DFT results

* Sr2CdSb2 (space group #36): HSE06 lattice constant a 4.769 Å, lattice constant b 17.94 Å, lattice constant c 7.967 Å, density 5.176 g/cm³, mean distance to the nearest neighbour 3.068 Å, shortest distance from Sb to its first shell of neighbours 2.871 Å
* LaInAlSn (space group #47): r2SCAN+SOC (remark: doubtful) density of states within about 0.2 eV of the Fermi level 0.572 states/eV per atom, mean Fermi velocity 5.858 10⁵ m/s